| crystal | functional | work of adhesion to Mg(0001) (r2SCAN+rVV10) [J/m²] | ratio of work of adhesion to work of cohesion for the interface with Mg(0001) (DFT, r2SCAN+rVV10) |
|---|---|---|---|
| Pu2C3-type Y$_2$C$_3$ | r²SCAN+rVV10 | 1.40 | 0.99 |